polar orthorhombic (Pca21) Hf0.5Zr0.5O2 with Ge on 3.12% of the cation sites and Ti on 3.12% of the cation sites (stress-free, one quasi-random Hf15Zr15GeTiO64 cell, uniform polarization reversal through the tetragonal structure) was studied in r2SCAN+rVV10 (remark: this method missed its lab check; real films switch at far lower fields), where its intrinsic coercive field from the path's steepest slope (forward) equals 9.1 MV/cm and its intrinsic coercive field from the path's steepest slope (backward) equals 11.5 MV/cm. Within GGA-PBEsol, wz-AlN:Zn,Ti with 16.7% Zn and 16.7% Ti as percentages of all cation sites (Al₃₂Zn₈Ti₈N₄₈ SQS (one configuration), (0001) film strained biaxially by 0%, homogeneous +P to -P or reverse switching through the layered hexagonal structure) (remark: the same calculation in r2SCAN+rVV10 missed its lab check; real films switch at far lower fields) is found to have an intrinsic coercive field from the path's steepest slope (forward) of 25.8 MV/cm and an intrinsic coercive field from the path's steepest slope (backward) of 25.1 MV/cm. Within r²SCAN, polar orthorhombic (Pca21) HfO₂ with Al on 12.5% of the cation sites and compensating vacancies on 3.12% of the O sites (uniform cation-plane-crossing switching path through Pbcm (oxygen crosses), (001) film, ε_biax = -2%, one quasirandom Hf₂₈Al₄O₆₂ cell) (remark: the same calculation in r2SCAN+rVV10 missed its lab check; a more distorted form of the stress-free polar phase is lower; real films switch at far lower fields) is found to have an intrinsic coercive field from the path's steepest slope (forward) of 19.5 MV/cm and an intrinsic coercive field from the path's steepest slope (backward) of 18.8 MV/cm. Within GGA-PBEsol, polar orthorhombic (Pca21) Hf0.5Zr0.5O2 with Cr on 12.5% of the cation sites and compensating vacancies on 3.12% of the O sites (stress-free, one quasi-random Hf14Zr14Cr4O62 cell, uniform polarization reversal with oxygen crossing the cation planes, through Pbcm) (remark: the same calculation in r2SCAN+rVV10 missed its lab check; real films switch at far lower fields) is found to have an intrinsic coercive field from the path's steepest slope (forward) of 18.4 MV/cm and an intrinsic coercive field from the path's steepest slope (backward) of 20.9 MV/cm. wurtzite AlN with Hf on 6.25% of the cation sites and compensating vacancies on 2.08% of the cation sites ((0001) film at 0% biaxial strain, one quasi-random Al44Hf3N48 cell, uniform polarization reversal through the layered hexagonal structure) was studied in GGA-PBEsol (remark: the same calculation in r2SCAN+rVV10 missed its lab check; real films switch at far lower fields), where its intrinsic coercive field from the path's steepest slope (forward) equals 27.0 MV/cm and its intrinsic coercive field from the path's steepest slope (backward) equals 26.9 MV/cm. Within r2SCAN+rVV10, polar orthorhombic (Pca21) ZrO₂ with In on 6.25% of the cation sites and compensating vacancies on 1.56% of the O sites ((001) thin film, in-plane biaxial strain 0%, one Zr₃₀In₂O₆₃ quasirandom supercell, homogeneous ferroelectric switching with the path passing through the tetragonal polymorph) (remark: this method missed its lab check; real films switch at far lower fields) is found to have an intrinsic coercive field from the path's steepest slope (forward) of 8.1 MV/cm and an intrinsic coercive field from the path's steepest slope (backward) of 8.8 MV/cm. Within LDA, ferroelectric orthorhombic Hf₀.₅Zr₀.₅O₂ (space group Pca21) with 3.12% of the anion sites occupied by N and 3.12% by F (zero external stress, single Hf₁₆Zr₁₆O₆₀N₂F₂ SQS cell, concerted ferroelectric switching by O migration across the cation layers via Pbcm) (remark: the same calculation in r2SCAN+rVV10 missed its lab check; real films switch at far lower fields) is found to have an intrinsic coercive field from the path's steepest slope (forward) of 18.8 MV/cm and an intrinsic coercive field from the path's steepest slope (backward) of 18.7 MV/cm. Within r²SCAN, wurtzite AlN with Li on 2.08% of the cation sites and Si on 4.17% of the cation sites (stress-free, one quasi-random Al45Si2LiN48 cell, uniform polarization reversal through the layered hexagonal structure) (remark: the same calculation in r2SCAN+rVV10 missed its lab check; real films switch at far lower fields) is found to have an intrinsic coercive field from the path's steepest slope (forward) of 31.7 MV/cm and an intrinsic coercive field from the path's steepest slope (backward) of 32.0 MV/cm.